{"formula": "beta-Si3N4", "sg": "P63/m", "case": "Ge on Si's site next to a vacancy of N, on the N site with 3 Si neighbours at a mean 1.74 Å, net spin 1 μB at charge -2 and 0 μB at charge -3, in a metastable form at charge -2", "xc": "hybrid DFT (HSE06)", "remark": "it has rearranged away from the named sites", "(−2/−3) CTL above the VBM [eV]": 4.07, "(−2/−3) CTL below the CBM [eV]": 1.70}
{"formula": "the gas-phase dissociative ionization e⁻ + CrH2 → CrH⁺ + H + 2 e⁻", "xc": "CCSD(T)//ωB97X-D3(BJ)", "remark": "not checked against measurements", "0 K thermochemical limit for the reaction [eV]": 9.72}
{"formula": "monoclinic HfO2", "sg": "P21/c", "case": "La on Hf's site next to a vacancy of O, charge +2, spin 1/2, on the O site with 3 Hf at a mean 2.08 Å, about C1 symmetry, nucleus: Hf with 6 O at 1.98 to 2.13 Å, 2.13 Å from the atom with the most spin", "xc": "hybrid DFT (HSE06)", "local spin population from Voronoi analysis [electrons]": -0.023, "atomic s spin population ρs (PAW sphere) [electrons]": -0.001, "p-orbital spin population in the atom's PAW sphere [electrons]": -0.001, "d-projected spin magnetization within the atom's PAW sphere [electrons]": -0.023}
{"formula": "gaseous SnH3(NMe2)⁻", "case": "doublet, anion of: (dimethylamido)trihydridotin", "xc": "ωB97X-D3(BJ)", "remark": "the ion is at best metastable", "E_ZPE [eV]": 2.663}
{"formula": "N_O in amorphous In-Ga-Zn-O (In:Ga:Zn = 2:1:3)", "case": "at an O site originally bonded to In at 2.05 Å, Zn at 2.16 Å, In at 2.28 Å, In at 2.29 Å, Fermi level at the conduction band minimum, against ½N2 and ½O2", "xc": "HISS", "remark": "a learned potential made the glass; not checked against measurements, and a related check on crystals missed; one site in one model", "E_form, charge state +1 [eV]": 5.79, "E_form, charge state -1 [eV]": 4.00}
{"formula": "InP", "sg": "F-43m", "case": "Ga on P's site at the perfect screw dislocation, Burgers vector 1/2⟨110⟩, line along ⟨110⟩, core structure: glide set, reconstructed with a double period, one defect per 16.7 Å of line", "xc": "DFT (r2SCAN)", "remark": "this method missed its lab check in Si", "segregation energy to the dislocation with EF at VBM + 0.25 eV, sign chosen so that positive means attraction [eV]": 1.69, "segregation energy to the dislocation with EF at VBM + 0.93 eV, sign chosen so that positive means attraction [eV]": 1.33}
{"formula": "amorphous In-Ga-Zn oxide (In:Ga:Zn = 2:3:1)", "case": "O atom (bonded to 2 In and 1 Ga; 3.14 Å from the defect) at an O vacancy holding two H (charge +2; as one H on metal and a hydroxyl; the missing O was bonded to 2 In, 1 Ga and 1 Zn; nearest metals Ga at 1.8 Å, In at 2.2 Å, Zn at 2.5 Å, In at 2.5 Å and In at 3.6 Å)", "xc": "HSE06 on r2SCAN geometries", "remark": "such values missed their lab check; a learned potential made the glass", "¹⁷O QCC (C_Q) [MHz]": 5.55}
{"formula": "Si0.5Ge0.5(100)-(2×1), with one H on each dimer atom", "case": "C atom (in C4H12HfO4; bonded to 3 H and O; C-O 1.46 Å) of reacted Hf(OMe)4 (inserted into a surface Ge-Si bond), coverage 0.82 per nm²", "xc": "PBEsol ΔSCF on r2SCAN+rVV10 geometries", "remark": "its lab check passed, but had no case like this; one random arrangement of the alloy; other products may be lower; less sure, as electrons probably drifted into a level that the hole pulls down", "C 1s XPS peak position on a binding-energy scale zeroed at the adsorbate-free surface's vacuum level and calibrated with one measured line [eV]": 291.38}
{"formula": "ion-pair production in the gas phase (e + Si(CF₃)F → SiF⁺ + CF₃⁻ + e)", "xc": "ωB97M-V//ωB97X-D3(BJ)", "remark": "not checked against measurements", "0 K thermochemical limit for the reaction [eV]": 8.45}
{"formula": "amorphous In₂O₃", "case": "O atom (bonded to 3 In at 2.09 to 2.17 Å), defect-free, melt-quenched sample 3", "xc": "LAK on r2SCAN geometries", "remark": "such values missed their lab check; a learned potential made the glass", "¹⁷O QCC (C_Q) [MHz]": 4.59}
{"formula": "electron-induced heterolytic dissociation Rh(SiH₃)(CO)₂ → Rh(CO)₂⁻ + SiH₃⁺ in the gas phase", "xc": "CCSD(T)//ωB97X-D3(BJ)", "remark": "not checked against measurements", "0 K thermochemical limit for the reaction [eV]": 8.87}
{"formula": "borophosphosilicate glass with a 3:2:14 molar ratio of boron to phosphorus to silicon (model composition Si₂₈B₆P₄O₇₅)", "case": "reaction P-O + H2O → P-OH + H-O of one molecule with one P-O bond, local environment of one typical 1.56 Å bond: 4 O around the attacked P, 1 P and 1 Si around the departing O, with a 147° bond angle at the latter", "xc": "PBE0-D3(BJ) on r2SCAN+rVV10 geometries", "remark": "the glass is a bond-switching model", "calculated band gap at Γ of the host cell before the molecule is added [eV]": 7.63, "calculated Γ-point band gap of the supercell in the pre-reaction complex [eV]": 7.62, "calculated zone-center band gap of the reacted supercell [eV]": 7.64}
{"formula": "CF on Ru(0001) with every fcc hollow filled by H", "case": "coverage 0.99 per nm², reacted: CHF (with H from the surface, on Ru)", "xc": "rev-vdW-DF2", "remark": "not checked against measurements; other products may be lower", "adsorption energy with surface reaction, referenced to the gas-phase molecule (exothermic negative) [eV]": -4.17}
{"formula": "peroxide defect (q = +2) formed by hole self-trapping in amorphous In-Zn oxide with In:Zn = 5:1", "case": "on atoms within a few Å of an O site at the top of the valence band, originally bonded to Zn at 1.97 Å, Zn at 1.98 Å, In at 2.18 Å, Zn at 2.19 Å, In at 2.61 Å", "xc": "DFT (r2SCAN)", "remark": "a learned potential made the glass; not checked against measurements, and a related check on crystals missed; one site in one model; the holes would rather be in the valence band", "(+2/0) CTL below the CBM [eV]": 0.85, "(+2/0) CTL above the VBM [eV]": -0.10}
{"formula": "zinc-blende indium(III) arsenide", "sg": "F-43m", "case": "substitutional Sn on the As site, q = -1", "xc": "hybrid DFT (HSE06)", "d(Sn–In) for the 4 closest In atoms [angstrom]": 2.71, "radial force constant kr between Sn and each of its 4 nearest In neighbours [eV/Å²]": 7.2}
{"formula": "decomposition of adsorbed Si₂H₆ to adsorbed SiH₃SiH₂ and adsorbed H on the silicon-terminated (10-11) face of hexagonal MoSi₂", "xc": "r2SCAN+rVV10//rev-vdW-DF2", "remark": "the same calculation in rev-vdW-DF2 missed its lab check; the saddle is mainly another motion than the bond's breaking", "energy barrier for the surface reaction from the adsorbed initial state [eV]": 0.23, "transition-state energy referenced to the vapour-phase reactant [eV]": -0.13}
{"formula": "Al adatom on free-standing monolayer 2H-WS₂", "xc": "rev-vdW-DF2", "remark": "depends on the cell's size; not checked against measurements", "binding energy of the free neutral atom to the sheet (positive if bound) [eV]": 1.22}
{"formula": "Si(100)-(2×1):H with one H per dimer atom", "case": "etch step (*Si)2(*SiH)Si(OH) + HF(g) → (*Si)(*SiH)SiF(OH) + *SiH (HF breaking the Si-Si back bond), computational cell spanning 1.18 nm² in the surface plane", "xc": "RPBE//r2SCAN+rVV10", "remark": "r2SCAN+rVV10 missed its lab check on barriers; a lower path may exist", "activation energy from the adsorbed state [eV]": 1.78, "ETS (relative to separated reactants) [eV]": 1.59, "ΔE‡_rev [eV]": 1.86}
{"formula": "single adatom of Cu on Mo(110) with one quarter of its top-layer sites taken by Bi", "xc": "RPBE", "remark": "the same calculation in r2SCAN+rVV10 missed its lab check on metal adatoms; the added element's arrangement is assumed", "adatom adsorption energy, E_ads = E(slab+atom) − E(slab) − E(atom) [eV]": -2.437}
{"formula": "monoclinic (P21/c) Hf₀.₅Zr₀.₅O₂ with Al on 3.12% and Ga on 3.12% of cation sites and compensating vacancies on 1.56% of O sites", "case": "zero external stress, random alloy modelled by one Hf₁₅Zr₁₅AlGaO₆₃ SQS", "xc": "r2SCAN+rVV10", "mean Bader charge on Al atoms [e]": 2.60, "mean Bader charge on Hf atoms [e]": 2.72, "mean Bader charge on Zr atoms [e]": 2.68, "mean Bader charge on Ga atoms [e]": 1.97, "mean Bader charge on O atoms [e]": -1.36}
{"formula": "F on O's site in amorphous In-Ga-Zn oxide (In:Ga:Zn = 1:2:1)", "case": "at an O site originally bonded to Ga at 1.86 Å, In at 2.06 Å, In at 2.16 Å", "xc": "DD-PBE0", "remark": "a learned potential made the glass; not checked against measurements; one site in one model; may include the glass's own relaxation; the ion has left its site, so it's more like an interstitial near a neutral vacancy", "(+1/−1) CTL below the CBM [eV]": 0.18}
{"formula": "free-standing wurtzite (P6_3mc) AlN(0001) slab with 4 cation layers", "case": "2×2 in-plane cell, positive termination decorated with F⁻ and negative termination with H⁺, 3 of each per 33 Å²", "xc": "HSE06 on r2SCAN+rVV10 geometries", "remark": "not checked against measurements; sensitive to the arrangement of H", "vacuum level step across the film (positive-polarization side minus negative-polarization side) [eV]": 5.02}
{"formula": "gaseous SnS2", "case": "name: tin disulfide", "xc": "ωB97X-D3(BJ)", "harmonic normal-mode frequency no. 1 of 4 counted from the lowest [1/cm]": 109, "harmonic normal-mode frequency no. 2 of 4 counted from the lowest [1/cm]": 110, "harmonic normal-mode frequency no. 3 of 4 counted from the lowest [1/cm]": 469, "harmonic normal-mode frequency no. 4 of 4 counted from the lowest [1/cm]": 577}
{"formula": "gaseous PO2I⁻", "case": "doublet, anion of: iododioxophosphorus", "xc": "ωB97X-D3(BJ)", "charge on the P atom from Hirshfeld population analysis (HPA) [e]": 0.24, "Hirshfeld partial charge on each oxygen atom [e]": -0.44, "charge on the I atom from Hirshfeld population analysis (HPA) [e]": -0.35, "Hirshfeld spin population ρ_spin(P)": 0.44, "Hirshfeld spin population on each O atom": 0.14, "Hirshfeld spin population ρ_spin(I)": 0.29}